Simulation summary

Calculations on SnHg<sub>2</sub>Se<sub>4</sub> [I-4] with r2SCAN+rVV10 yield a shear modulus of 16 GPa and a Young's modulus of 41 GPa.

Calculations on AlZr<sub>3</sub>C [Pm-3m] with r2SCAN+rVV10 yield a shear modulus of 87 GPa and a Young's modulus of 217 GPa.

Calculations on Pt<sub>4</sub>La<sub>4</sub>Sr [Pnma] with r2SCAN yield a shear modulus of 12 GPa and a Young's modulus of 35 GPa.

With r2SCAN+rVV10, we obtain for Hf<sub>3</sub>Te [I-4] a shear modulus of 46 GPa and a Young's modulus of 123 GPa.

With r2SCAN, we obtain for La2NiO4 [I4/mmm] a shear modulus of 77 GPa and a Young's modulus of 200 GPa.

With r2SCAN+rVV10, we obtain for SnAlCuSe<sub>4</sub> [I-4] a shear modulus of 24 GPa and a Young's modulus of 60 GPa.

With r2SCAN, we obtain for IrZr<sub>2</sub> [Fd-3m] a shear modulus of 36 GPa and a Young's modulus of 101 GPa.

Calculations on GeO<sub>2</sub> (germanium dioxide) [P-31m] with r2SCAN yield a shear modulus of 152 GPa and a Young's modulus of 381 GPa. Experiment gives GeO2 (amorphous) a Young's modulus of 43 GPa. Experiment gives GeO2 (rutile structure, P42/mnm) a shear modulus of 150.8 GPa (298 K, isotropic average).